When BeHg3S2Te2 [Cm, #8] is calculated with HSE12+SOC, the volume is 26.8 Å³/atom.
When Mo2CSi [P-6m2, #187] is calculated with PET-MAD-S 1.6 (machine-learned potential), the volume is 12.4 Å³/atom.
We ran PBEsol on Ir4Ni [I4/m, #87] and found that its volume is 13.4 Å³/atom.
We ran PET-MAD-S 1.6 (machine-learned potential) on LiNbO3-type ZnSnO3 [R3c] and found that its volume is 11.3 Å³/atom.
We ran LDA on CoNi4Ag3 [Cmmm, #65] and found that its volume is 12.3 Å³/atom.
When Au2Ag8Zn [C2/m] is calculated with PET-MAD-S 1.6 (machine-learned potential), the volume is 17.2 Å³/atom.
We ran r²SCAN+D3(BJ)-ATM on TiNb4 [C2/m, #12] and found that its volume is 17.6 Å³/atom.
We ran PET-OMat-S (machine-learned potential) on U3Fe2PtGa3 [P-6] and found that its volume is 17.4 Å³/atom.
When WTiSi2 [Pmn21] is calculated with PBEsol, the volume is 14.2 Å³/atom.
When Ni4Zn [I4/m, #87] is calculated with PBEsol, the volume is 10.8 Å³/atom.
We ran MEAM (force field) on CrCo2 [P2_1/m, #11] and found that its volume is 11.2 Å³/atom.
We ran r2SCAN on Ti6CN2O3 [C2/m, #12] and found that its volume is 9.8 Å³/atom.